{"formula": "PbSe₂", "sg": "I4/mcm, No. 140", "case": "under 1.5 GPa pressure", "xc": "DFT-r2SCAN", "remark": "doubtful: the k-mesh, or the interpolation on it, may be too coarse; without LO-TO splitting", "highest zone-center phonon frequency [cm-1]": 270}
{"formula": "Al₄P₂AsSb", "sg": "R3m, No. 160", "xc": "GFN1-xTB (tight binding)", "remark": "without LO-TO splitting", "highest zone-center phonon frequency [cm-1]": 416}
{"formula": "Cd4Zn2Se5Te", "sg": "P3m1", "case": "at 0.5 GPa", "xc": "DFT-PBEsol", "remark": "without LO-TO splitting", "highest zone-center phonon frequency [cm-1]": 219}
{"formula": "ScZr₂MgN", "sg": "P4/mmm, No. 123", "case": "biaxially strained by +1.6% in the (001) plane", "xc": "DFT-HSE06", "remark": "without LO-TO splitting", "highest zone-center phonon frequency [cm-1]": 535}
{"formula": "NbRh2Hg", "sg": "I4/mmm", "case": "+2% biaxial strain in the (001) plane", "xc": "SevenNet-l3i5 (machine-learned potential)", "remark": "doubtful: it relaxed to a cell whose proportions differ from the given one's by over 8%; without LO-TO splitting", "highest zone-center phonon frequency [cm-1]": 158}
{"formula": "Mg₂ZrO₄", "sg": "C2/m, No. 12", "xc": "DFT-PBEsol", "remark": "without LO-TO splitting", "highest zone-center phonon frequency [cm-1]": 709}
{"formula": "Pd₂Cd₃", "sg": "P3̄m1, No. 164", "xc": "SG4", "remark": "without LO-TO splitting", "highest zone-center phonon frequency [cm-1]": 189}
{"formula": "SrVNO₂", "sg": "Ima2, No. 46", "case": "in the SrNbNO₂ lattice", "xc": "DFT-PBEsol", "remark": "without LO-TO splitting", "highest zone-center phonon frequency [cm-1]": 905}
{"formula": "SrNi₂Al₃", "sg": "P6/mmm, No. 191", "xc": "DFT-r2SCAN", "remark": "without LO-TO splitting", "highest zone-center phonon frequency [cm-1]": 392}
{"formula": "MgPt5", "sg": "Cmmm", "xc": "PET-OMAD-S (machine-learned potential)", "remark": "without LO-TO splitting", "highest zone-center phonon frequency [cm-1]": 294}
{"formula": "AgZnAlTe3", "sg": "Cm", "xc": "DFT-HSE06", "remark": "without LO-TO splitting", "highest zone-center phonon frequency [cm-1]": 333}
{"formula": "Sc₂AsTe", "sg": "P6₃/mmc, No. 194", "case": "biaxially strained by -2% in the (0001) plane", "xc": "DFT-PBEsol", "remark": "without LO-TO splitting", "highest zone-center phonon frequency [cm-1]": 275}
{"formula": "LiGaSe2", "sg": "I-42d", "xc": "DFT-r2SCAN", "remark": "without LO-TO splitting", "highest zone-center phonon frequency [cm-1]": 340}
{"formula": "CsCl-type RhIn", "sg": "Pm3̄m, No. 221", "xc": "PET-OMAD-S (machine-learned potential)", "remark": "without LO-TO splitting", "highest zone-center phonon frequency [cm-1]": 176}
{"formula": "α-SnS", "sg": "Pnma", "case": "-2.25% uniaxial strain along [010]", "xc": "DFT-PBEsol", "remark": "without LO-TO splitting", "highest zone-center phonon frequency [cm-1]": 274}
{"formula": "Ba₂H₃Br", "sg": "P3̄m1, No. 164", "xc": "DFT-PBEsol", "remark": "without LO-TO splitting", "highest zone-center phonon frequency [cm-1]": 898}